DFT results

Calculations on the gas-phase dissociative electron attachment e⁻ + NEtMe2 → CH2NMe2 + CH3⁻ (parent molecule: ethyldimethylamine) with B2GP-PLYP-D3(BJ)//ωB97X-D3(BJ) (remark: not checked against measurements) yield a thermodynamic threshold energy at 0 K of 3.34 eV. With ωB97M-V//ωB97X-D3(BJ), we obtain for the gas-phase dissociative electron attachment e⁻ + SiH3(hmds) → SiH2(hmds) + H⁻ (hmds: bis(trimethylsilyl)amido) (remark: not checked against measurements) a thermodynamic threshold energy at 0 K of 3.12 eV.